| formula | case | method | remark | E_a,app (from the gas-phase reactant) [eV] |
|---|---|---|---|---|
| HCOOH* dissociation to CHOH* + O* on CO/Mo(321) with 9.0 CO species/nm² | slab area 1.11 × 10⁻¹⁴ cm² per cell | optB88-vdW//rev-vdW-DF2 | the same calculation in rev-vdW-DF2 missed its lab check on clean surfaces' barriers; the layer has a lower arrangement that the search missed; the barrier may be too high, as the path starts above the reactants' lowest state; the layer rearranges into a higher form than its reference, and a lower one may exist; the search may have missed a lower arrangement of the layer; any barrier to entering the layer is left out | -0.89 |
| reaction Ru(CH2CHCHCH2)(PhEt)* → Ru(PhEt)* + CH2CHCHCH2* on Ru(0001) precovered with 7.5 CO per nm² | 1.59 nm² cell, PhEt: ethylbenzene | rev-vdW-DF2 | this method missed its lab check on clean surfaces' barriers; a lower path may have been missed; only an estimate, as no saddle converged | -0.27 |
| reaction Ir(EtCp)(chd)* → Ir(chd)* + (EtCp)* on Ir(111) precovered with 7.4 O per nm² | 1.61 nm² cell, chd: 1,3-cyclohexadiene | optB88-vdW//rev-vdW-DF2 | the same calculation in rev-vdW-DF2 missed its lab check on clean surfaces' barriers; any barrier to entering the layer is left out; only an estimate, as no saddle converged | -0.77 |
| reaction Rh(EtCp)(chd)* → Rh(chd)* + (EtCp)* on Rh(111) precovered with 7.6 CO per nm² | 1.57 nm² cell, chd: 1,3-cyclohexadiene | RPBE//rev-vdW-DF2 | a lower path may have been missed; any barrier to entering the layer is left out; DFT didn't follow the whole path | 1.60 |